Simulation summary

Within AM05, InAl3PSb3 (space group R3m) (-3% [11-20] uniaxial strain, lateral dimensions fixed) is found to have an energy relative to the unstrained cell of 8.327 meV/atom and a uniaxial stress, positive in tension of -3.185 GPa.
YGaAl2N4 (space group Pmm2) (+3.6% [010] uniaxial strain, lateral dimensions fixed) was studied in r²SCAN, where its energy relative to the unstrained cell equals 14.21 meV/atom and its uniaxial stress, positive in tension equals 9.927 GPa.
zinc telluride (space group P6422) ((11-20) in-plane biaxial strain of +2.4%) was studied in WC, where its energy relative to the unstrained cell equals 9.928 meV/atom and its mean in-plane stress, positive in tension equals 2.633 GPa.
Within OFR2, ZnAl4Sb4S (space group R3m) (+3.38% shear deformation between [0001] and [1-100]) is found to have an energy relative to the unstrained cell of 2.501 meV/atom and a shear stress of 0.849 GPa.